With DD-RSH-CAM with spin-orbit coupling, we obtain for Na4I3Br (space group Pm-3m) a calculated electronic band gap of 6.08 eV.
With DFT (r2SCAN), we obtain for K2(N3)I (space group P4/mbm) a calculated electronic band gap of 4.59 eV.
With r²SCAN+rVV10, we obtain for CaPtGe2 (space group Cmcm) a calculated electronic band gap of 0.00 eV.
Calculations on CsAuH3 (space group I4/mmm) with r²SCAN+rVV10 yield a calculated electronic band gap of 2.96 eV.
With hybrid DFT (HSE06), we obtain for Cs2NaCoF6 (space group Fm-3m) a calculated electronic band gap of 4.16 eV.
With evGW0, we obtain for Mg2VN3 (space group Cc) a calculated electronic band gap of 3.97 eV.
With hybrid DFT (HSE06), we obtain for MgCdZnP2 (space group P3m1) a calculated electronic band gap of 1.34 eV.
Calculations on Mn5C2 (space group C2/c) (spin polarization neglected) with DFT (r2SCAN) yield a calculated electronic band gap of 0.00 eV.
With DFT (r2SCAN), we obtain for Co2NiAl4 (space group P4/mmm) a calculated electronic band gap of 0.00 eV.
Calculations on Cs2SnBiAs (space group Pbam) with hybrid DFT (HSE06) yield a calculated electronic band gap of 1.11 eV.
Calculations on CsCl-type RhBe with DFT (r2SCAN) yield a calculated electronic band gap of 0.00 eV.
With DFT (r2SCAN), we obtain for Sc3B4S (space group R-3m) a calculated electronic band gap of 0.00 eV.